At the r2SCAN+rVV10 level, a free-standing (110) slab of nonpolar orthorhombic (Pbcn) ZrO2 with 6 cation layers (clean slab with symmetry constraints, indexed to a 5.0 × 5.6 × 5.2 Å bulk cell) (remark: not checked against measurements; the Pbcn crystal isn't quite a minimum; keeps its phase only while its symmetry is held) shows a layer-averaged cation Bader charge (cation layer 1 from the surface, mean of top and bottom) of 2.64 e, a layer-averaged cation Bader charge (cation layer 2 from the surface, mean of top and bottom) of 2.69 e and a layer-averaged cation Bader charge (cation layer 3 from the surface, mean of top and bottom) of 2.69 e.
According to r2SCAN+rVV10, a freestanding (112)-oriented tetragonal HfO2 (P42/nmc) thin film with a thickness of 8 cation layers (indices w.r.t. 3.6×3.6×5.2 Å cell, O swapped for 2 F on both sides, 3× per side per 36 Å²) (remark: not checked against measurements; it may have no barrier to the lower form; only metastable) has a ⟨q_Bader⟩ of cations in cation layer 1 (numbered from the higher-E_vac side) of 2.72 e, a ⟨q_Bader⟩ of cations in cation layer 2 (numbered from the higher-E_vac side) of 2.69 e, a ⟨q_Bader⟩ of cations in cation layer 3 (numbered from the higher-E_vac side) of 2.69 e, a ⟨q_Bader⟩ of cations in cation layer 4 (numbered from the higher-E_vac side) of 2.67 e, a ⟨q_Bader⟩ of cations in cation layer 5 (numbered from the higher-E_vac side) of 2.68 e and a ⟨q_Bader⟩ of cations in cation layer 6 (numbered from the higher-E_vac side) of 2.68 e.
At the r2SCAN+rVV10 level, a free-standing (10-11) La2O3 slab (hexagonal, P-3m1) comprising 6 cation layers (Miller indices referred to a 3.9 × 3.9 × 6.1 Å cell, 2×1 surface cell, 3 HF adsorbed per 55 Å² cell on each surface) (remark: not checked against measurements) shows a layer-averaged cation Bader charge (cation layer 1 from the surface, mean of top and bottom) of 2.17 e, a layer-averaged cation Bader charge (cation layer 2 from the surface, mean of top and bottom) of 2.10 e and a layer-averaged cation Bader charge (cation layer 3 from the surface, mean of top and bottom) of 2.08 e.